Computed values

compound & symmetry & theory & zz component of the Co electric-field-gradient tensor in its principal axis system [×10²¹ V/m²] & quadrupole asymmetry parameter for cobalt & magnitude of e²qQ/h at the Co site [MHz] & highest Co NQR frequency [MHz] \\
\hline
SrLa2MgCo & P4/mmm & r2SCAN & -10.0 & 0.00 & 102 & 21.8 \\